Simulation summary

[r²SCAN on r²SCAN+rVV10 geometries] HfO₂(1̄11) (monoclinic, clean surface), surface Hf atom (bonded to 6 O, and to F of the adsorbate; 1.3 Å below the adsorbate-free surface's top heavy atom; one of 2 alike) beside reacted SiF4 (split into F3Si (on Hf and O) and F (on Hf)), adsorbed at an areal density of 0.76/nm² (remark: other products may be lower): ground-state Bader charge of Hf = 2.67 e, Bader charge on Hf in the core-hole state, including the charge of the hole = 2.82 e, initial-state Hf 4f7/2 CLS range over like atoms (max − min) = 0.26 eV